First-principles data

T′-La438 by r2SCAN+U => largest atom-resolved magnetic moment 1.39 μB, magnetization 0.00 T, lowest energy among non-FM spin configurations, referenced to FM -64 meV per magnetic atom
Cs3Ag2AuBi2 in C2/m by HSEsol => cell volume per atom 37.3 Å3/atom
orthorhombic CuSi$_3$ in #63 by r2SCAN => calculated density 3.53 g/cm^3, energy above the convex hull of competing phases 43 meV atom⁻¹, crystal binding energy relative to isolated atoms 4.46 eV per atom, electronic density of states at the Fermi level N(E$_F$) 0.11 per eV per atom
Ni5Pt2 in C2/m by r2SCAN+DMFT at 600 K with a fixed double counting, paramagnetic => band gap of the paramagnetic state from DMFT 0.0 eV
TaO in R-3m by r2SCAN => calculated density 11.49 g/cm^3, crystal binding energy relative to isolated atoms 7.47 eV per atom, electronic density of states at the Fermi level N(E$_F$) 0.22 per eV per atom
cubic Mg$_{15}$CaSi$_8$ in #216, temperature: 300, doping: 20 by scattering in proportion to the density of states in r2SCAN => n-type Seebeck coefficient S (n = 10²⁰ cm⁻³, T = 300 K, scattering rate ∝ DOS) -60 μV K⁻¹, p-type Seebeck coefficient S (10²⁰ cm⁻³, 300 K, DOS-proportional scattering) 172 μV K⁻¹
tetragonal GaRh$_4$NiFe$_6$ in #119 by PBEsol+DMFT at 600 K with a fixed double counting => smaller of the magnetic-ion shares of the valence and conduction band edge states in DMFT, taken as 0 when no gap exists or a wide band sets it 0.00 %, mean long-time local moment on iron in dynamical mean-field theory 2.58 μB
hexagonal Sn$_4$GaMn$_3$Zr$_3$ in #194, (21$\bar{3}$0) surface plane by r2SCAN => surface energy 1.36 J m⁻²
monoclinic Nb$_2$SeO$_6$ in #15 by r2SCAN+rVV10 => E$_f$ -2.31 eV per atom
cubic Fe$_{12}$NaCs$_3$O$_{20}$ in #202 by r2SCAN+U => calculated direct band gap 2.62 eV
triclinic Sc$_4$As$_2$S$_3$ in #2 by r2SCAN+rVV10 => calculated E$_{gap}$ 0.00 eV
orthorhombic AlCdSbSe in #29 by HSE06 => calculated E$_{gap}$ 1.78 eV